crystal & space group & system & method & shortest interatomic distance d(Si–Si) at the highest stress for pairs that were neighbours before straining [angstrom] & maximum Si-Si distance at maximum stress among pairs that are neighbors at zero strain [angstrom] \\
\hline
Si & Fd-3m & in shear on (111) along [11-2], other stresses relaxed & DFT-r2SCAN & 2.33 & 2.42 \\